RhAsO4 (I41md, tetragonal) by r2SCAN => E_f -1.11 eV atom⁻¹
CeRh2As2 (P4/nmm) by r2SCAN => E_f -1.03 eV atom⁻¹
NaGdCu2P2 (P-3m1, trigonal) by r2SCAN => E_f -0.84 eV atom⁻¹
Cd2Sn3O8 (C2/m, monoclinic) by r2SCAN => E_f -1.66 eV atom⁻¹